Calculated properties

- the gas-phase dissociative electron attachment e⁻ + nOctSH → CH2CH2CH2CH2CH2CH2SH⁻ (rearranged) + C2H5, parent molecule: 1-octanethiol: B2GP-PLYP-D3(BJ)//ωB97X-D3(BJ) (remark: not checked against measurements) 0 K thermochemical threshold energy 1.11 eV
- Al–O bond rupture by aqueous H3PO4 attack on aluminum silicate modeled as the [Al(OH)3–OSi(OH)3]⁻ cluster, 3 extra explicit H2O, [etchant] = 1 M, incoming ligand coordinates to the metal first: ωB97M-V/C-PCM//B3LYP-D4 (remark: this method missed its lab check; the metal has fewer neighbors than in many solids, so may react far more easily than its film; the metal may hold too few waters; ωB97M-V's barriers on metals are below measured ones; forms with a further bridge, which can be much lower, were left out) ΔG‡ at 25 °C (maximum rise in G from the reactants or any prior minimum) 59.0 kJ/mol, log10(k_Eyring/s⁻¹) per bond at 25 °C with 1 mol/L etchant 2.5
- Al2O3 in R-3c, corundum phase, (0001) biaxial tension, equal in-plane strains, relaxed along the plane normal: HSE06 on r2SCAN geometries (remark: not checked against measurements; in r2SCAN an instability sets in before the peak) ideal biaxial strength estimated at the r2SCAN peak strain 55.5 GPa
- gaseous Ir(OMe), name: methoxoiridium: ωB97M-V//ωB97X-D3(BJ) (remark: not checked against measurements; not a one-electron transition, so may not be a spectrum's first strong band) vertical IE 8.33 eV
- substitutional O at the Mo site 5.0 Å below the Si-terminated (112) surface of tetragonal MoSi2, O does not stay on-site when relaxed: rev-vdW-DF2 z(O) − z(top atoms of clean surface) -5.68 Å, displacement Δr of O from its nominal lattice site 1.20 Å, r(O–nearest Si) 1.70 Å, partial charge on O from Bader analysis -1.62 e, maximal displacement magnitude among host atoms 0.25 Å
- gas-phase dissociative electron attachment e⁻ + SnH2(NMe3) → SnH(NMe3)⁻ (as loosely held pieces) + H: B2GP-PLYP-D3(BJ)//ωB97X-D3(BJ) (remark: not checked against measurements) 0 K thermochemical threshold energy 2.36 eV
- ZnGaInO4 in P2/m, N_O center, Ga and Zn ordered in rows, charge +1, spin 1, on the O site with 2 Ga and 2 Zn at a mean 1.99 Å, about Cs symmetry, nucleus: Ga with 4 O at 1.84 to 1.88 Å, 2.67 Å from the atom with the most spin: PBEsol on HSE06 geometries (remark: this charge is never the stable one; the isotropic part lacks core polarization) isotropic hf interaction constant a of ⁶⁹Ga -25.5 MHz, axial hyperfine coupling constant b of ⁶⁹Ga (with A∥ = a + 2b) 0.79 MHz
- w-Al0.75Sc0.25N with Mg at 6.25% of the metal sites and charge-balancing vacancies at 2.08% of the N sites, stress-free, Al33Sc12Mg3N47 SQS supercell, one configuration, monodomain: DFT-r2SCAN (remark: the same calculation in r2SCAN+rVV10 missed its lab check) piezoelectric tensor component d33 17.2 pm/V, piezoelectric tensor component d31 -6.2 pm/V, piezoelectric tensor component d15 -2.6 pm/V, d33,f piezo coefficient of a clamped thin film (c-axis direction) 10.60 pm/V
- cubic In2O3, (Al_In–C_O) defect complex, charge +4, C1 symmetry, local vibrational mode: the 2nd highest of 7 found about its light atoms, mainly a stretch of O-C: RPBE at r2SCAN's lattice (remark: its lab check passed, but had no case like this; further local modes may be missing) harmonic wavenumber 1358 cm^-1
- PbMgCa in Pnma, structure optimized with r2SCAN, axes chosen so that c > a > b: LAK (remark: its Fermi surface is small, so slight doping could change this greatly) product of bulk resistivity and electron mean free path for current along a, with constant mean free path 212 ×10⁻¹⁶ Ω m², product of bulk resistivity and electron mean free path for current along b, with constant mean free path 159 ×10⁻¹⁶ Ω m², c-axis ρ₀λ figure of merit in the constant-mean-free-path approximation 137 ×10⁻¹⁶ Ω m², constant-mean-free-path ρλ (harmonic mean over the three principal axes) 164 ×10⁻¹⁶ Ω m²
- LaSi2 in I41/amd, 0.2 at% La above stoichiometry: PBEsol + transition-state theory with r2SCAN vibrations (remark: the same calculation in r2SCAN missed its lab check on diffusion in compounds; leaves out a mechanism that could be faster; a lower path may exist) Ea(Si, ∥ c, 300 °C) for net transport, non-tracer 0.35 eV, log₁₀ of the c-axis Si diffusivity for net mass transport (not the tracer diffusivity) in cm²/s at 100 °C -8.6, log₁₀ of the c-axis Si diffusivity for net mass transport (not the tracer diffusivity) in cm²/s at 300 °C -6.9, log₁₀ of the c-axis Si diffusivity for net mass transport (not the tracer diffusivity) in cm²/s at 400 °C -6.5
- δ-YH2 in Fm-3m, r2SCAN structure: LAK product of bulk resistivity and electron mean free path, ρ₀λ, for constant mean free path 15.1 ×10⁻¹⁶ Ω m²